Computed values

Crystal & Symmetry & System & Functional & Elastic strain energy [meV atom⁻¹] & Average in-plane stress (tensile positive) [GPa] \\
\hline
CdZn₂HgSeTe₃ & Cm & (001) biaxial strain, ε = +1% & PET-OMAD-S+D3(BJ) (machine-learned potential) & 0.808 & 0.448 \\